DFT results

[DFT (PBE)] GaInO3 (space group R3c): directionally averaged hole effective mass (harmonic mean) = 1.566 m_e
[PBE+D3(BJ)] Cs2AgGaCl6 (space group P-3m1, No. 164), +2.4% uniaxial deformation along [0001] (remark: doubtful): directionally averaged hole effective mass (harmonic mean) = 4.104 m_e